Simulation summary

RPBE//r2SCAN+rVV10 predicts that the etch step *RhF2 + *F → RhF3(g) (the Rh is an adatom, and takes F from the terrace) on Rh(111) with 9.1 F/nm² on the terrace (simulation cell with a 0.99 nm² cross-section parallel to the surface) (remark: not checked against measurements; a higher saddle may lie on the way; its electronic state is in doubt; r2SCAN+rVV10's magnetism here may be an artefact; the open-shell product is less sure) has an E_a,overall (largest rise from any state to a later one, incl. desorption) of 0.49 eV.
r2SCAN+rVV10 gives the ligand transfer F* + TiCl4 → Cl* + TiFCl3, which hands Cl to a top Hf atom (originally bonded to 5 F and 3 O) on F-covered monoclinic HfO2(-111), 18.3 F atoms/nm² (simulation cell with a 1.31 nm² cross-section parallel to the surface) (remark: this method missed its lab check on barriers; a higher saddle may lie on the way; the ligand ends on another atom; the saddle may be that of another motion; the starting site has a lower form; the surface is metastable, as it has a lower form) an E_a,overall (largest rise from any state to a later one, incl. desorption) of 0.83 eV.
ωB97M-V//r2SCAN+rVV10 gives the reaction O-Hf(NEtMe)3* + NH2 → O-Hf(NEtMe)2(NMeCHMe)* + NH3 (hydrogen abstraction by a radical; following O-H* + Hf(NEtMe)4 → O-Hf(NEtMe)3* + HNEtMe; the grafted Hf is bonded to one O and one OH of the surface) on α-cristobalite SiO2(101) terminated by 4.9 non-geminal single silanol groups per nm² (cell cross-section 1.63 nm² parallel to the surface) (remark: not checked against measurements; no saddle was found) an E_a,overall incl. desorption (largest energy increase from any state to a later one) of 0.13 eV.
rev-vdW-DF2 predicts that outward hopping of atomic F at the Mo(110) facet (the most weakly bound atom of an adsorbed layer of 5.3 F atoms/nm² (3 per cell), with the others left on the surface, from its most stable site 2.15 to 4.3 Å deep to that on the surface) (remark: not checked against measurements; the saddle leads to a state with another adatom moved) has an overall classical barrier height (ZPE excluded) of 0.71 eV, a ΔE_ZPE (transition state minus initial state) of -0.02 eV and a kinetic prefactor (300 °C) of 6.5e+12 s⁻¹.
RPBE//r2SCAN+rVV10 predicts that the etch step (*Ge)(*GeCl)(*Si)SiCl → the surface without it + SiCl2(g) (SiCl2 leaving, with its neighbour's Cl) on Si0.5Ge0.5(100)-2×1 capped with one Cl per dimer atom (simulation cell with a 1.22 nm² cross-section parallel to the surface) (remark: r2SCAN+rVV10 missed its lab check on barriers; a lower path may exist; for the first to leave a perfect terrace; one random arrangement of the alloy; other bonds change too; the products lie above the transition state; the saddle covers only part of the step) has an E_a,overall (largest rise from any state to a later one, incl. desorption) of 2.80 eV.
RPBE//r2SCAN+rVV10 predicts that the reaction PH3(g) + Cl* → PH2* + HCl(g) (exchange with a surface group; the two bonds swap partners) at a surface Si atom that is rebonded to a step on chlorine-covered silicon (001)-2×1 surface containing rebonded SB steps (cell cross-section 4.73 nm² parallel to the surface) (remark: not checked against measurements; a higher saddle may lie on the way; includes a rearrangement after desorption; the saddle covers only a later part of the step) has an E_a,overall incl. desorption (largest energy increase from any state to a later one) of 1.51 eV.
RPBE//r2SCAN+rVV10 gives the reaction O-H* + Zr(NEtMe)4 → O-Zr(NEtMe)3* + HNEtMe (first ligand exchange) on hydroxylated α-Al2O3(0001) surface (15.3 bridging OH nm⁻²) (cell cross-section 1.37 nm² parallel to the surface) (remark: r2SCAN+rVV10 missed its lab check on barriers; includes a rearrangement after desorption) an E_a,overall incl. desorption (largest energy increase from any state to a later one) of 2.03 eV.
r2SCAN+rVV10 predicts that the ligand transfer F* + SiCl4 → Cl* + SiFCl3, which hands Cl to a top Al atom (originally bonded to 6 F; already with 1 Cl in place of as many F) on α-AlF3(01-12) at its sixfold site (1.92 nm² cell) (remark: this method missed its lab check on barriers; the product has a lower form) has an E_a,overall (largest rise from any state to a later one, incl. desorption) of 2.32 eV.
BEEF-vdW on rescaled rev-vdW-DF2 geometries predicts that outward diffusion of N at the Si-terminated hexagonal MoSi2(10-11) surface (1.4 N atoms/nm², from its most stable site up to 2.15 Å deep to that on the surface) (remark: not checked against measurements) has an overall classical barrier height (ZPE excluded) of 0.14 eV.
RPBE on rescaled rev-vdW-DF2 geometries gives inward migration of atomic nitrogen at the (111) surface of platinum (from the most stable adsorbed state of N to its most stable absorbed state at depth ≤ 2.15 Å, at 2.1 atoms/nm²) an overall classical barrier height (ZPE excluded) of 0.86 eV.
r2SCAN+rVV10 predicts that the etch step *WBr2 + *Br → WBr3(g) (the W is an adatom, and takes Br from the terrace) on W(110) with 3.5 Br/nm² on the terrace (simulation cell with a 1.13 nm² cross-section parallel to the surface) (remark: not checked against measurements; the open-shell product is less sure) has an E_a,overall (largest rise from any state to a later one, incl. desorption) of 6.93 eV.
BEEF-vdW on rescaled rev-vdW-DF2 geometries predicts that inward transport of atomic nitrogen at the RuAl (100) facet terminated by aluminum (9.8 N/nm² (7/cell), weakest-bound adatom, surface → subsurface (≤ 2.15 Å deep), most stable site of each, rest on the surface) (remark: not checked against measurements) has an overall classical barrier height (ZPE excluded) of 3.36 eV.
rev-vdW-DF2 predicts that outward hopping of atomic B at the Ru(0001) facet (1.7 × 10¹⁴ B atoms/cm², migration from the most favorable site 2.15–4.3 Å deep to the most favorable one no deeper than 2.15 Å) (remark: not checked against measurements) has an overall classical barrier height (ZPE excluded) of 2.07 eV, a ΔE_ZPE (transition state minus initial state) of -0.02 eV and a kinetic prefactor (300 °C) of 8.3e+12 s⁻¹.
r2SCAN+rVV10 on rescaled rev-vdW-DF2 geometries predicts that inward diffusion of H at the stepped Ir(211) surface (1.4 H atoms/nm², from its most stable site up to 2.15 Å deep to that 2.15 to 4.3 Å deep) has an overall classical barrier height (ZPE excluded) of 0.61 eV.
ωB97M-V//r2SCAN+rVV10 predicts that the etch step *Ga + *OH + HBr(g) → *Ga-Br + H2O(g) (HBr turning OH into H2O, with its Br going to Ga) on a-InGaZnO4, surface OH number density = 6.9 per nm² (simulation cell with a 1.16 nm² cross-section parallel to the surface) (remark: not checked against measurements; no saddle was found; one patch of a glass that a learned potential made; the barrier from the intact adsorbed state is unknown; the surface is metastable, as it has a lower form) has an E_a,overall (largest rise from any state to a later one, incl. desorption) of 0.65 eV.
r2SCAN+rVV10 on rescaled rev-vdW-DF2 geometries predicts that outward diffusion of C at the Co/Si-terminated CoSi2(110) surface (1.2 C atoms/nm², from its most stable site up to 2.15 Å deep to that on the surface) (remark: not checked against measurements; a lower route may have been missed) has an overall classical barrier height (ZPE excluded) of 0.25 eV.